DFT (PBEsol) run on InAs (indium(III) arsenide), P_In, in the q = +2 charge state (remark: the host's gap nearly or wholly closes in this functional) finished: longitudinal force constant Φ_L(P–As) for the 4 As atoms nearest to P = 4.1 eV/Å²